DFT results

Q: What does ωB97X-D3(BJ) give for the homogeneous gas-phase silylation step CrO2Cl2 + SiH2Cl2 → CrO2(SiHCl2)Cl + HCl (remark: a species has a lower, rearranged form)?
A: The Cr-Si distance (new bond in the first product) is 2.37 Å, the Cr-Si Mayer bond order (new bond in the first product) is 0.79 and the Hirshfeld charge on the Cr in the first product is 0.58 e.